When an In atom (neighbours O at 2.16, 2.23, 2.25, 2.32 and 2.34 Å; nearest metal Ga at 2.97 Å; 2.08 Å from the defect) with the most spin in its sphere at an O vacancy (charge +1; the missing O was bonded to 3 In and 1 Ga; nearest metals In at 2.1 Å, In at 2.3 Å, Ga at 2.7 Å, In at 2.8 Å and In at 3.6 Å) in InGaZnO4 quenched into the amorphous state at 270 K ps⁻¹ is calculated with LAK on r2SCAN geometries (remark: a learned potential made the glass; it may ionize in a larger cell; this form is never the stable one in HSE06), the s-channel spin population in the atom's projector augmented-wave sphere is 0.178 electrons, the np↑ − np↓ within the atomic PAW sphere is 0.080 electrons and the local d spin magnetization in the PAW sphere is -0.004 electrons.